First-principles data

HISS gives a Ga dangling bond (backed by two As and one O) with an added Cl near the Al2O3/cation-terminated In0.5Ga0.5As(001) interface (depth 0.3 Å in In0.5Ga0.5As from interface 2, between its lower cation-terminated (001) face and Al2O3) (remark: one site in one model; the site was built around H, so may be tight; a lower structure may be missing; the passivant also bonds to other atoms; not checked against measurements) a binding energy with respect to atomic Cl (positive = exothermic binding), q = 0 → 0 of 4.00 eV, a Cl binding energy E_b (free-atom reference, E_F at the In0.5Ga0.5As VBM, positive = bound) of 2.61 eV, an energy gain on capture of a neutral Cl atom from vacuum (Fermi level at the centre of the In0.5Ga0.5As gap, positive if exothermic) of 3.03 eV and a BE w.r.t. free Cl atom (positive = bound, E_F at In0.5Ga0.5As CB edge) of 3.45 eV.